VFe (Pm-3m), (110) surface, 4.0 Å film by PBEsol → magnetic moment 0.0 μ_B/atom
tetrataenite (FeNi), (110) surface plane, d_slab = 8.7 Å by LDA → magnetic moment 1.6 μ_B/atom
tetragonal FeTe (P4/nmm), sheet, 3 layers by LDA → magnetic moment 1.0 μ_B/atom
Eu2SSe (P4/mmm) by PBEsol → magnetic moment 3.5 μ_B/atom
TaVC2 (Pmm2) by r2SCAN → magnetic moment 0.4 μ_B/atom
(110)-oriented Al2CoIr surface (P4/mmm), d_slab = 6.2 Å by PBEsol → magnetic moment 0.0 μ_B/atom
CoRh (P63/mmc) by PBEsol → magnetic moment 1.1 μ_B/atom
(110)-oriented Heusler Co2SnTi surface, d_slab = 8.5 Å by PBEsol → magnetic moment 0.2 μ_B/atom
Bi2GdLaPt2 (P-4m2) by HSE06 → magnetic moment 1.2 μ_B/atom
Fe2O3 (R-3c) by HSEsol → magnetic moment 0.4 μ_B/atom [lab value: saturation moment per atom 0.002 μB (α (hematite), in a saturating field, along perpendicular to [111], weak ferromagnetic moment of canted antiferromagnet)]
Ge2Pr2Sn (P4/mbm) by PBEsol (remark: doubtful: the run may have ended in a false, metastable or unconverged electronic or spin state) → magnetic moment 0.9 μ_B/atom
B2 NiMn (Pm-3m), (110) surface, 4.1 Å film by WC → magnetic moment 2.2 μ_B/atom
Cr2NiSe4 (Fd-3m) by RPBE (remark: doubtful) → magnetic moment 0.6 μ_B/atom
(110)-oriented CeLaMg2 surface (Fm-3m), d_slab = 5.4 Å by WC (remark: doubtful) → magnetic moment 0.3 μ_B/atom
O8Ti3V (C2/m) by PBEsol → magnetic moment 0.1 μ_B/atom
CdO, (001)-oriented slab, thickness of about 7 Å, with substitution of the outermost Cd by Cu by PBEsol → magnetic moment 0.2 μ_B/atom
B2 CoFe (Pm-3m) by LDA → magnetic moment 2.2 μ_B/atom [lab value: saturation moment per atom 2.5 μB (0 K)]
Fe6Ge2LiSi2 (R3m) by LAK → magnetic moment 1.3 μ_B/atom
fcc CoH by LDA (VWN) → magnetic moment 0.6 μ_B/atom
Ba2CdFe2O6Sr (C2/m) by vdW-DF-cx → magnetic moment 0.5 μ_B/atom
(11-20)-oriented CoCuNi surface (P3m1), d_slab = 6.2 Å by PBEsol → magnetic moment 0.8 μ_B/atom
O3RuSr (I4/mcm) by HSEsol → magnetic moment 0.4 μ_B/atom [lab value: O3RuSr (perovskite): saturation moment per atom 0.32 μB (approximate, ground state)]
Co2Pd (Immm) by PBEsol → magnetic moment 1.3 μ_B/atom
CeLaO2Te (I4mm) by HSE06 → magnetic moment 0.2 μ_B/atom
(100)-oriented CaCoNiP2 surface (I-4m2), d_slab = 7.7 Å by PW91 → magnetic moment 0.0 μ_B/atom
Au2Mn (I4/mmm) by PBEsol → magnetic moment 1.3 μ_B/atom [lab value: saturation moment per atom 1.16 μB (tetragonal, in a saturating field, field-induced ferromagnetic state, extrapolated to infinite field and 0 K, magnetization)]
B2FeNi (Amm2) by RPBE → magnetic moment 0.3 μ_B/atom
L12 MnPt3 (Pm-3m), (111) surface, 15.6 Å film by r2SCAN → magnetic moment 1.2 μ_B/atom
CrVO4 (I41md), (110) surface, 4.6 Å film by PBE → magnetic moment 0.5 μ_B/atom
(100)-oriented Cu3Ni2 surface (C2/m), d_slab = 3.6 Å by r2SCAN+rVV10 → magnetic moment 0.3 μ_B/atom
alpha-Cl3Ti (R-3), freestanding sheet, 1-layer-thick film by optB86b-vdW → magnetic moment 0.3 μ_B/atom
Co (Fm-3m) by revTPSS → magnetic moment 1.7 μ_B/atom [lab value: saturation moment per atom 1.7 μB (fcc, bulk phase value)]